Crystal  System  Functional  Electron affinity [eV]  experiment
cubic gallium mononitride(110) slab  11.1 Å film  DFT (PBEsol)  4.2  GaN (wurtzite, P63mc): electron affinity 4.1 eV (298 K)